DFT results

We ran TM on B replacing N in barium iridium silver nitride Ba2IrAgN (P4/mmm) (1-in-6 replacement) and found that its substitutional energy is 2.2 eV. When Ga replacing In (site 2 of 2) in scandium indium chromium oxide ScIn2CrO6 (R3) (1-in-8 replacement) is calculated with PBEsol+DMFT, the largest paramagnetic-state d-shell local moment at long times is 2.939 Bohr magnetons and the largest unscreened (instantaneous) d-shell local moment is 3.069 Bohr magnetons. We ran WC on TiAuAl intermetallic (I4mm) (remark: doubtful: it includes the strain energy of another functional's geometry) and found that its heat of formation is -0.5 eV/atom. When the (10-11) facet of Ag2Cu5 intermetallic (R-3m) (film thickness 11.5 Å) is calculated with GGA-PBEsol, the calculated energy band gap is 0.0 eV. We ran r²SCAN on a neutral Se vacancy (site 3 of 3) in Sc6BSe5 (C2/m) (36-atom cell, from the pure elements) and found that its defect formation energy is 4.4 eV. As measured, undoped BN (cubic, F-43m) has a band gap of 6.17 eV (single crystal, indirect, estimated from luminescence, cathodoluminescence). When In replacing B in boron nitride (F-43m) (1-in-27 replacement) is calculated with r2SCAN0, the calculated maximum gap around the Fermi energy is 6.414 eV and the calculated E_LUMO − E_HOMO is 6.414 eV. When a neutral vanadium vacancy defect in vanadium nitride V3N2 (R-3c) (40-atom simulation cell) is calculated with r²SCAN, the electronic DOS in a window of about ±0.4 eV centered on the Fermi energy is 0.575 states/eV per atom. When I replacing Se (site 3 of 3) in a sheet of PtVSe3Te (16.7% I substitution) is calculated with HSE06 (remark: doubtful: this k-mesh is coarse for a metal), the WF is 4.8 eV.